Computed values

ZrHfSe4, 2D form
functional: LDA
EA: 5.38 eV